r²SCAN run on trigonal WTaCsN4 in No. 159 finished: calculated density = 6.11 g/cc, atomization energy per atom = 5.99 eV/atom
r²SCAN run on orthorhombic ZrLaNaO4 in No. 62 finished: mean atomic volume = 14 Å3/atom
a switching path (energies and Berry phases in r2SCAN+rVV10) run on monoclinic NbOI3 in No. 5 finished: intrinsic coercive electric field Ec = 1.6 MV/cm
r²SCAN run on orthorhombic ZrSrO3 in No. 62 finished: calculated density = 5.42 g/cc, energy above the convex hull of competing phases = -38 meV per atom, atomization energy per atom = 6.79 eV/atom; vs experiment: density = 5.458 g/cm³ (perovskite, from unit-cell volume)
r²SCAN run on orthorhombic RuTaSi in No. 62 finished: formation enthalpy = -0.7 eV/atom
the Bethe-Salpeter equation (on r2SCAN's bands) run on villiaumite (NaF) finished: S1 exciton binding energy (BSE) = 1.972 eV, E(first bright exciton) − E(S1) = 0.000 meV, first bright exciton's total oscillator strength = 10.72 per nm³, singlet–triplet exchange splitting of the lowest exciton = 220.7 meV; vs experiment: exciton binding energy = 800 meV, or 0.8 eV (Frenkel exciton)
r²SCAN run on monoclinic GaBr2O6Cl in No. 4 finished: net magnetic moment μ = 0.0 μB/atom
HSE run on RbCdScTe3 in Cmcm finished: calculated direct gap Eg^dir = 1.85 eV
GGA-PBE run on triclinic RhRu3Ta2B4 in No. 1 finished: lowest intraband plasma frequency over all polarization directions = 1.39 eV, highest Drude plasma frequency along any direction = 2.16 eV, vF (rms) = 1.28 10⁵ m/s, ρ0λ = 20.4 10⁻¹⁶ Ω m², ρλ along the best axis = 14.6 10⁻¹⁶ Ω m², product of bulk resistivity and mean free path along the least favourable axis = 32.1 10⁻¹⁶ Ω m²
r²SCAN run on rhombohedral Ca3GeTe4 in No. 160 finished: effective electron mass mn* in the direction of lowest mass = 0.22 mₑ, effective electron mass mn* in the direction of largest mass = 0.45 mₑ, electron DOS mass = 0.37 mₑ, CB to CB+1 separation ΔE at the CBM k-point = 0.50 eV, smallest vertical gap to the next band up among states near the conduction band edge = 0.46 eV, hole effective mass in the lightest direction = 0.26 mₑ
r²SCAN run on orthorhombic HfCuNaSe2S in No. 63 finished: CBM effective mass = 0.53 mₑ
r²SCAN run on BaPd2Si in Pmmn finished: net magnetic moment μ = 0.0 μB/atom
r²SCAN run on rhombohedral Mg2YSbO6 in No. 146 finished: formation enthalpy = -2.7 eV/atom
r2SCAN, of the electrons alone, at long wavelengths run on tetragonal ordered Ge0.8Si0.2 in No. 88 finished: birefringence magnitude = 0.002, refractive index n = 3.862
r²SCAN run on orthorhombic AuRbS in No. 63, gap: HSE06, wavelength: 589, thickness: 500 finished: calculated Kane energy at the minimum direct band gap = 0.31 eV
r²SCAN run on half-Heusler IrHfAs in No. 216 finished: calculated density = 13.05 g/cc, energy above the convex hull of competing phases = -50 meV per atom, atomization energy per atom = 6.45 eV/atom, total density of states (TDOS) at EF = 0.01 per eV per atom